DFT results

crystal; system; method; remark; energy gain per atom on clustering of isolated adatoms (positive if clustering is favourable) [eV]; energy cost of splitting off one atom as an isolated adatom [eV]; formation energy per atom relative to the bulk metal [eV]; mean adsorption energy per atom relative to free atoms (positive = exothermic) [eV]
Pd_2 cluster on α-cristobalite SiO2(101) (2.4 OSiMe3/nm², 2.4 OH/nm²); lowest form found, unreacted with the surface; rev-vdW-DF2; "the same calculation in r2SCAN+rVV10 missed its lab check; may include a change of the surface itself; an atom lies within the surface; rests on an intact structure that is metastable against reacting with the surface"; 0.15; 0.31; 2.32; 1.70